MgZnO2 (P-6m2), -0.5% isotropic strain within the (10-10) plane; PET-OMAD-S (machine-learned potential); strain energy per atom 0.293 meV atom⁻¹; ⟨σ∥⟩ (tension positive) -0.832 GPa
cubic cobalt monogermanide, strained +5.4% in shear between [001] and [110]; PET-OMat-S+D3(BJ) (machine-learned potential); strain energy per atom 10.17 meV atom⁻¹; τ_shear 5.016 GPa
HfZrN (Cmmm), -2.4% (100) biaxial strain, out-of-plane dimension fixed; r²SCAN+rVV10 (remark: doubtful: it includes the strain energy of another functional's geometry); strain energy per atom 47.37 meV atom⁻¹
Li4CoCuIn2 (R3m), +0.75% isotropic strain within the (11-20) plane; MACE-MPA-0 (machine-learned potential); strain energy per atom 0.569 meV atom⁻¹; ⟨σ∥⟩ (tension positive) 0.768 GPa